LDA gives a neutral Ag-on-Y antisite in YAg4In (F-43m) (24-atom cell) a DOS near E_F (about ±0.4 eV) of 0.332 states/eV per atom.
PBE gives a Hg substitutional on Ga in cubic GaAg2Li (Fm-3m) (sublattice concentration 1/8) a DOS near E_F (about ±0.4 eV) of 0.269 states/eV per atom.
PBEsol gives a neutral Ni vacancy defect in rhombohedral NiTiSi4 (R-3m) (cell size N_atoms = 24) a DOS near E_F (about ±0.4 eV) of 0.392 states/eV per atom.
PBEsol predicts that a Ca substitutional on Sr in cubic ReTiSr2O6 (Fm-3m) (sublattice concentration 1/8) has a DOS near E_F (about ±0.4 eV) of 0.361 states/eV per atom, a spin polarization P close to the Fermi level of 14.89 %, a M_tot per cell of 5.218 Bohr magnetons and a largest local magnetic moment (spin contribution) of 0.937 Bohr magnetons.